- alpha-cristobalite SiO₂, (001)-plane biaxial strain: -1.2%: PET-MAD-S 1.6+D3(BJ) (machine-learned potential) ΔE vs. the undeformed cell 0.753 meV atom⁻¹, average in-plane stress (σ_xx + σ_yy)/2 (tensile > 0) -0.752 GPa
- MgSnSiGeN₄ [Cm], (001)-plane biaxial strain: +1%: mBJ (remark: doubtful) direction-averaged hole mass m_h (harmonic mean) 0.739 m₀
- Zn2InAl3O8 [R-3m]: SevenNet-0 (machine-learned potential) elastic stiffness constant C44 64.02 GPa
- Ag3Cu3In2 [Pmm2], +2% uniaxial strain along [100]: revPBE density of states N(E) averaged over approximately E_F ± 0.2 eV 0.278 states/eV per atom